At the DFT (PBEsol) level, a neutral N interstitial in Mg3NF3 (Pm-3m) (28-atom cell) shows a total magnetization of the cell of 1 μ_B and a maximum site-projected spin moment of 0.214 μ_B.

At the PBE+D3 level, a Zn$_\text{Na}$ center in calcite-type nitrate of soda (1 in 8) (remark: doubtful: the moment doesn't fit the electron count, so bands are partly filled on this k-mesh) shows a total magnetization of the cell of 0.789 μ_B and a maximum site-projected spin moment of 0.058 μ_B.

At the vdW-DF level, a Zr$_\text{Ta}$ center (site 1 of 2) in monoclinic LaYTa$_{2}$O$_{8}$ (#3) (1 in 4) shows a total magnetization of the cell of 0.947 μ_B and a maximum site-projected spin moment of 0.173 μ_B.

At the revPBE level, a Ti$_\text{Ga}$ center in monoclinic InGaS$_{3}$ (#8) (25% Ti) shows a total magnetization of the cell of 1 μ_B and a maximum site-projected spin moment of 0.828 μ_B.

At the r²SCAN+rVV10 level, a Cl$_\text{S}$ center in tetragonal Li$_{5}$CuO$_{2}$S (#123) (1 in 4) (remark: doubtful: the moment doesn't fit the electron count, so bands are partly filled on this k-mesh) shows a total magnetization of the cell of 0.852 μ_B and a maximum site-projected spin moment of 0.019 μ_B.

At the DFT (PBEsol) level, a N$_\text{O}$ center (4-fold site) in trigonal CsSbP$_{2}$O$_{8}$ (#147) (12.5% N) shows a total magnetization of the cell of 1 μ_B and a maximum site-projected spin moment of 0.562 μ_B.

According to PBE+D3(BJ), a Cs$_\text{Ba}$ center in cubic barium boride (BaB$_{6}$) (#221) (1 in 4) (remark: doubtful) has a total magnetization of the cell of 0.305 μ_B and a maximum site-projected spin moment of 0.006 μ_B.

At the rev-vdW-DF2 level, a Mo$_\text{Se}^{0}$ center in hexagonal Mo$_{2}$S$_{3}$Se (#187) (36-atom cell) (remark: doubtful: the moment doesn't fit the electron count, so bands are partly filled on this k-mesh) shows a total magnetization of the cell of 1.876 μ_B and a maximum site-projected spin moment of 1.423 μ_B.

At the r²SCAN+rVV10 level, a Cl$_\text{S}$ center (next to 3 W) in hexagonal WMoS$_{4}$ (#187) (1 in 16) (remark: doubtful) shows a total magnetization of the cell of 0.139 μ_B and a maximum site-projected spin moment of 0.040 μ_B.

At the DFT (PBE) level, a neutral Sc vacancy in ScAl2N3 (P3m1) (24-atom cell) shows a total magnetization of the cell of 3 μ_B and a maximum site-projected spin moment of 0.505 μ_B.

At the optB88-vdW level, a Br$_\text{Se}$ center in 2H-tungsten(IV) selenide (1 in 16) (remark: doubtful) shows a total magnetization of the cell of 0.035 μ_B and a maximum site-projected spin moment of 0.009 μ_B.

At the DFT (LDA) level, a Nb$_\text{Ti}$ center in monoclinic HfTiCl$_{8}$ (#3) (1 in 4) shows a total magnetization of the cell of 1 μ_B and a maximum site-projected spin moment of 0.631 μ_B.

At the DFT (PBE) level, a C$_\text{N}$ center (site 2 of 6) in monoclinic GaAl$_{5}$N$_{6}$ (#8) (1 in 18) shows a total magnetization of the cell of 0.998 μ_B and a maximum site-projected spin moment of 0.283 μ_B.

At the DFT (PBE) level, a Ga$_\text{Sn}$ center in orthorhombic copper iron tin sulphide (Cu$_{2}$FeSnS$_{4}$) (#42) (1 in 4) (remark: doubtful) shows a total magnetization of the cell of 0.143 μ_B and a maximum site-projected spin moment of 3.264 μ_B.

According to PBE+U, a neutral C vacancy in rhodochrosite (MnCO3) (R-3c) (40-atom cell) has a total magnetization of the cell of 2 μ_B and a maximum site-projected spin moment of 4.687 μ_B.

According to DFT (PBE), a C$_\text{N}$ center in orthorhombic disilicon dinitride oxide (Si$_{2}$N$_{2}$O) (#36) (1 in 16) has a total magnetization of the cell of 1 μ_B and a maximum site-projected spin moment of 0.389 μ_B.